Calculations on AlClI on the Al-terminated (110) surface of D0₂₃ ZrAl3 with rev-vdW-DF2 (remark: this method missed its lab check) yield a formation energy relative to Al(s), HCl(g), HI(g) and H2(g) of -3.49 eV. Calculations on Sc on Si's site next to a vacancy of Si in 4H-SiC [P63mc] (on the quasi-cubic site of Si and the quasi-cubic site of Si, net spin 1 μB at charge 0 and 2 μB at charge -1) with DD-r2SCAN (remark: the same atoms are lower as another defect; the spin is unsure; may be a broken-symmetry spin state; such values missed their lab check) yield a full width at half maximum of the emission band at 0 K for electron capture at charge 0 of 0.36 eV and an emission FWHM at 0 K for hole capture in charge state -1 of 0.43 eV. Calculations on the Sn-N pair (Sn_Hf–N_i) in monoclinic hafnium oxide [P2_1/c] (charge +1, atom: O with 1 N at 1.46 Å, 2 Hf at 2.13 to 2.21 Å and 1 Sn at 2.38 Å, 1.5 Å from the defect) with r2SCAN ΔSCF (remark: such values missed their lab check) yield an O 1s core-level shift relative to the same site in the perfect crystal of 2.34 eV, a ΔE_B(O 1s) relative to the perfect-crystal O site average of 2.09 eV, an initial-state component of the oxygen 1s XPS chemical shift, referenced to the same crystallographic site in the defect-free host of 2.40 eV and a final-state relaxation contribution to the O 1s BE shift from the perfect-lattice value at the same site of -0.06 eV. With RPBE on rescaled PBEsol geometries, we obtain for the A step (close-packed, with a square microfacet) on the Ti-ended (111) surface of TiN [Fm-3m] (unreconstructed, one layer high, from the vicinal (335) surface with terraces 9.5 Å wide, lowest-energy edge termination in PBEsol at midway chemical potentials, whose least coordinated atom is N with 3 neighbours, with 1.3 more N atoms per period than the crystal and its terraces would have) (remark: the same calculation in r2SCAN+rVV10 missed its lab check; the unreconstructed terrace may be unstable against steps) a step formation energy per period at chemical potentials midway between the elemental limits of -697 meV, a ledge energy per unit length at the centre of the chemical potential window set by the pure elements of -230.2 meV/Å, an E_step per period (Ti-rich, μ_Ti = μ of pure Ti) of 1349 meV and an E_step per period (N-rich, μ_N = μ of pure N) of -2743 meV. With PBEsol on rescaled r2SCAN geometries, we obtain for an unsupported (100) film with a thickness of 1.35 nm, made of hafnium nitride [Fm-3m] (6 atomic layers) (remark: this method missed its lab check on elements' work functions) a work function of 2.32 eV. Calculations on the reaction CH3CH(CH2)CH3* → CH3C(CH2)CH3* + H* on Al-terminated NiAl(100) with rev-vdW-DF2 (remark: the barrier may be too low, as DFT didn't follow the whole path) yield a r(C···H) of the scissile bond in the transition structure of 2.00 Å, a magnitude of the TS imaginary frequency with the slab atoms held fixed of 253 cm⁻¹, a net QTAIM charge on the adsorbate in the transition state of -0.90 e and a change in forward activation energy on including zero-point energy of -0.14 eV. Calculations on the reaction C2H4* → 2 CH2* on Al/Cu-terminated θ-CuAl2(101) with rev-vdW-DF2 (remark: this method missed its lab check; the saddle has no imaginary mode on a rigid slab) yield an activation barrier relative to the adsorbed reactant of 0.86 eV and a saddle-point energy with respect to the gaseous reactant of 0.35 eV. With r2SCAN+rVV10, we obtain for co-substituted orthorhombic Hf0.5Zr0.5O2 (space group Pbcn, No. 60) with 3.12% Y occupancy of the cation sites and 1.56% F occupancy of the anion sites (stress-free, one quasi-random Zr16Hf15YO63F cell) a mean Bader charge on Y atoms of 2.28 e, a mean Bader charge on Hf atoms of 2.74 e, a mean Bader charge on Zr atoms of 2.70 e, a mean Bader charge on O atoms of -1.36 e and a mean Bader charge on F atoms of -0.82 e.